Computed values

At the DFT (r2SCAN) level, orthorhombic NiMg2Sc (Cmcm) shows a volumetric mass density of 3.34 g/cm3, a decomposition energy (negative if stable) of 62 meV per atom, a cohesion energy of 3.20 eV/atom and a density of states at the Fermi level of 0.71 per eV per atom.
According to DFT (r2SCAN), monoclinic NpAgO4 (P2_1/c) has a volumetric mass density of 7.57 g/cm3, a decomposition energy (negative if stable) of 29 meV per atom and a cohesion energy of 5.11 eV/atom.
According to r2SCAN+rVV10, tetragonal AlInSrSe4 (P4/nbm) has a volumetric mass density of 4.57 g/cm3, a decomposition energy (negative if stable) of 5 meV per atom and a cohesion energy of 4.07 eV/atom.
According to DFT (r2SCAN), tetragonal Pd2ZrCa (P4/mmm) has a volumetric mass density of 6.93 g/cm3, a decomposition energy (negative if stable) of 1 meV per atom, a cohesion energy of 4.68 eV/atom and a density of states at the Fermi level of 0.63 per eV per atom.
At the r2SCAN+rVV10 level, hexagonal PdCeAs (P6_3/mmc) shows a volumetric mass density of 8.29 g/cm3, a decomposition energy (negative if stable) of -57 meV per atom, a cohesion energy of 5.26 eV/atom and a density of states at the Fermi level of 0.16 per eV per atom.
At the DFT (r2SCAN) level, hexagonal PdNdAs (P6_3/mmc) shows a volumetric mass density of 8.39 g/cm3, a decomposition energy (negative if stable) of -26 meV per atom and a density of states at the Fermi level of 0.28 per eV per atom.
According to DFT (r2SCAN), monoclinic IrSr2NaO6 (P2_1/c) has a volumetric mass density of 6.02 g/cm3, a decomposition energy (negative if stable) of -13 meV per atom and a cohesion energy of 4.84 eV/atom.
At the DFT (r2SCAN) level, Ca16Sn15AsO48 (P-1) shows a volumetric mass density of 5.50 g/cm3, a decomposition energy (negative if stable) of 28 meV per atom and a cohesion energy of 5.23 eV/atom.
At the r2SCAN+rVV10 level, RbScCl3 (P63/mmc) shows a volumetric mass density of 3.00 g/cm3, a decomposition energy (negative if stable) of 15 meV per atom, a cohesion energy of 4.11 eV/atom and a density of states at the Fermi level of 0.34 per eV per atom.
At the DFT (r2SCAN) level, monoclinic Zn3Li3Ge6O16 (P2_1) shows a volumetric mass density of 5.33 g/cm3, a decomposition energy (negative if stable) of 55 meV per atom, a cohesion energy of 4.63 eV/atom and a density of states at the Fermi level of 0.05 per eV per atom.
At the DFT (r2SCAN) level, triclinic WTi3Bi6O18 (P1) shows a volumetric mass density of 8.44 g/cm3, a decomposition energy (negative if stable) of 0 meV per atom and a cohesion energy of 5.25 eV/atom.
According to DFT (r2SCAN), Sc2MgN (P63/mmc) has a volumetric mass density of 2.99 g/cm3, a decomposition energy (negative if stable) of 49 meV per atom, a cohesion energy of 4.70 eV/atom and a density of states at the Fermi level of 0.50 per eV per atom.
At the DFT (r2SCAN) level, monoclinic Rh4Ce4Si3 (C2/c) shows a volumetric mass density of 8.05 g/cm3, a decomposition energy (negative if stable) of -16 meV per atom, a cohesion energy of 5.69 eV/atom and a density of states at the Fermi level of 0.87 per eV per atom.
At the r2SCAN+rVV10 level, orthorhombic ordered Rb0.6Na0.4 (Fdd2) shows a volumetric mass density of 1.50 g/cm3 and a cohesion energy of 0.91 eV/atom.
According to DFT (r2SCAN), hexagonal Ga6Ni4Nd (P-6m2) has a volumetric mass density of 8.16 g/cm3, a decomposition energy (negative if stable) of 49 meV per atom and a density of states at the Fermi level of 0.48 per eV per atom.
At the DFT (r2SCAN) level, trigonal ordered Cd0.25Zn0.75O (P3m1) shows a volumetric mass density of 6.04 g/cm3, a decomposition energy (negative if stable) of 56 meV per atom and a cohesion energy of 3.59 eV/atom.
At the r2SCAN+rVV10 level, tetragonal BeAg2GeS4 (I-4) shows a volumetric mass density of 4.53 g/cm3, a decomposition energy (negative if stable) of -2 meV per atom and a cohesion energy of 3.86 eV/atom.
At the DFT (r2SCAN) level, hcp Fe (P63/mmc) shows a volumetric mass density of 7.62 g/cm3, a decomposition energy (negative if stable) of 168 meV per atom, a cohesion energy of 4.50 eV/atom and a density of states at the Fermi level of 1.04 per eV per atom. When it is measured, the density is 8.28 g/cm³ (ϵ (hcp), 300 K, high-pressure phase, extrapolated to zero pressure). When Fe (Im-3m) is measured, the cohesive energy is 4.28 eV per atom.
According to r2SCAN+rVV10, rock-salt SrPo has a volumetric mass density of 6.23 g/cm3, a decomposition energy (negative if stable) of -369 meV per atom and a cohesion energy of 3.95 eV/atom. As measured, SrPo (Fm-3m) has a density of 6.3 g/cm³ (halite type).
At the r2SCAN+rVV10 level, tetragonal HgK2O2 (I4/mmm) shows a volumetric mass density of 5.00 g/cm3, a decomposition energy (negative if stable) of -220 meV per atom and a cohesion energy of 2.88 eV/atom.
According to DFT (r2SCAN), hexagonal DyTb (P-6m2) has a volumetric mass density of 8.25 g/cm3 and a density of states at the Fermi level of 1.19 per eV per atom.
At the r2SCAN+U level, rhombohedral TaFeMn2O6 (R3) shows a volumetric mass density of 6.59 g/cm3 and a decomposition energy (negative if stable) of 29 meV per atom.
According to r2SCANh, monoclinic BiAl18In17P36 (Pm) has a volumetric mass density of 3.77 g/cm3 and a decomposition energy (negative if stable) of 37 meV per atom.
At the DFT (r2SCAN) level, trigonal Nb2FeBa3O9 (P-3m1) shows a volumetric mass density of 6.45 g/cm3, a decomposition energy (negative if stable) of -3 meV per atom and a cohesion energy of 6.26 eV/atom.